First-principles data

| formula | symmetry | case | functional | remark | result | lab value |
|---|---|---|---|---|---|---|
| ZrWAl6 | C2/m, no. 12 | under +1% of biaxial strain in the (001) plane ({101} on the underlying tetragonal axes) | DFT (PBEsol) | - | cell parameter a 9.490 angstrom; lattice constant b 3.883 angstrom; unit-cell edge length c 7.666 angstrom | - |
| zinc(II) selenide (ZnSe) | - | (1 1 0) facet, 6.0 Å film | DFT (PBE) | - | surface energy σ 0.43 J/m^2 | surface energy 0.6 J/m² ((110) face, fracture energy, fracture experiments) |
| ordered Hf0.75Ti0.25C | C2/m, no. 12 | neutral antisite Hf on the Ti sublattice, 32-atom cell | DFT (PBE) | - | D(E) averaged from about 0.4 eV below to about 0.4 eV above E_F 0.144 states/eV per atom | - |
| SnGe2SeTe2 | P3m1, no. 156 | (11-20) facet, 6.3 Å film | DFT (PBEsol) | - | ionization energy 4.92 eV | - |
| GaAl5 | C2/m, no. 12 | - | MACE-MPA-0 (machine-learned potential) | - | formation energy per atom 0.01 eV per atom | - |
| C15 ZrCo2 | Fd-3m, no. 227 | - | optB88-vdW | - | D(E) averaged from about 0.4 eV below to about 0.4 eV above E_F 1.282 states/eV per atom | - |
| TlGaTeSe | Ima2, no. 46 | - | DFT (r2SCAN) | - | directionally averaged hole effective mass (harmonic mean) 0.574 m0; highest Γ-point phonon frequency of the simulation cell 254.4 cm-1; mixing energy relative to TlGaTe2 and TlGaSe2 in the I4/mcm structure 13.23 meV/atom | - |
| ordered Hf0.25Zr0.5Ti0.25Se2 | P2/m, no. 10 | ultrathin sheet, 2 layers | DFT (LDA) | doubtful: the gap is so narrow that the bands may be crossed or inverted | computed bandgap 0.05 eV | - |
| TiSn2O6 | C2, no. 5 | - | MACE-MPA-0 (machine-learned potential) | - | atomic volume 13.2 Å3/atom | - |
| ZrMo2S6 | Cm, no. 8 | - | DFT (PBE) | - | D(E) averaged from about 0.2 eV below to about 0.2 eV above E_F 0.604 states/eV per atom | - |
| InGaAl2AsSb3 | Pm | - | DFT (r2SCAN) | - | atomic volume 28.9 Å3/atom | - |
| TiNiGe | Pnma | (100) surface, 9.2 Å film | DFT (PBE) | - | surface energy σ 2.20 J/m^2 | - |
| Ti2CuAl | P4/mmm, no. 123 | - | DFT (r2SCAN) | - | D(E) averaged from about 0.4 eV below to about 0.4 eV above E_F 0.932 states/eV per atom | - |
| GeSiSO3 | P1 | - | MACE-MPA-0 (machine-learned potential) | - | incompressibility 30 GPa | - |
| ordered Ag2S0.5Se0.5 | Amm2, no. 38 | As incorporated on the S sublattice, 1 in 4 | DFT (PBE) | - | cell parameter a 8.099 angstrom; lattice constant b 4.533 angstrom; unit-cell edge length c 7.866 angstrom; ⟨d⟩ from the doped site to its 5 NNs 2.572 angstrom; volume change per atom 1.725 % | - |
| HfSSe | Cm, no. 8 | ultrathin sheet, 1 layer | rev-vdW-DF2 | - | formation energy per atom -1.46 eV per atom | - |
| WC-type NbN | P-6m2 | (11-20) surface, 4.4 Å film | DFT (PBEsol) | - | work function φ 3.87 eV | NbN (phase not stated): work function 3.92 eV |
| marcasite-type RuAs2 | Pnnm | - | HSE03 | - | computed lowest direct band-gap energy E_dir 1.286 eV | - |
| TaMoN2 | P-3m1, no. 164 | Sn incorporated on the Mo sublattice, 1 in 9 | DFT (PBEsol) | - | substitution energy 3.87 eV | - |
| NaLiSe | F-43m, no. 216 | (1 1 0) facet, 4.6 Å film | DFT (PBEsol) | doubtful: it includes the strain energy of another functional's geometry | surface energy σ 0.29 J/m^2 | - |
| ordered In0.25Ga0.25Al0.5P | Cm, no. 8 | (0 1 0) facet, 4.0 Å film | PET-MAD-S 1.6 (machine-learned potential) | - | surface energy σ 0.71 J/m^2 | - |
| Ru3IrNi2Al6 | P4mm | neutral Al-on-Ni antisite (site 2 of 2), 24-atom cell, from the pure elements | DFT (PBE) | doubtful: it includes the strain energy of another functional's geometry | formation energy 1.42 eV | - |
| α-cristobalite-like CO2 | P41212 | - | PBE+D3 | - | formation energy per atom -0.97 eV per atom | - |
| FeTeS | Pmn21 | - | DFT (r2SCAN) | - | computed largest energy gap near the Fermi level 0.644 eV; computed energy of the lowest unoccupied state relative to the highest occupied state 0.644 eV | - |
| ordered Sn0.5Ge0.5Se | Pmc21, no. 26 | ultrathin sheet, 1 layer | PBE0@PBE | doubtful | electron affinity χ 2.82 eV | - |
| Ti2Ag | I4/mmm | (001) surface, 5.9 Å film | PBE+rVV10L | doubtful: it includes the strain energy of another functional's geometry | surface energy σ 2.89 J/m^2 | - |
| In2GaAsSb2 | P3m1 | Zn substituting for In (next to 3 As and 1 Sb), 1 in 8 | PET-OMat-S (machine-learned potential) | - | substitution energy 0.26 eV | - |
| Na2FBr | R-3m, no. 166 | - | DFT (PBE) | - | computed largest energy gap near the Fermi level 3.091 eV; computed energy of the lowest unoccupied state relative to the highest occupied state 3.091 eV | - |
| Sb4SeS5 | Cm | sheet, 2 layers | r2SCAN+D4 | doubtful | ionization energy 5.35 eV | - |
| W4Ag | I4/mmm | (110) surface, 6.8 Å film | DFT (PBEsol) | - | surface energy σ 2.76 J/m^2 | - |
| ScNbS2Se2 | C2/m, no. 12 | ultrathin sheet, 2 layers | PBE+D3(BJ) | - | computed bandgap 0.00 eV | - |
| TaNb2N3 | R32, no. 155 | C incorporated on the N sublattice, under -1% of biaxial strain in the (0001) plane, 1 in 12 | DFT (PBEsol) | - | cell parameter a 5.026 angstrom; unit-cell edge length c 8.618 angstrom; ⟨d⟩ from the doped site to its 6 NNs 2.205 angstrom; volume change per atom -0.024 % | - |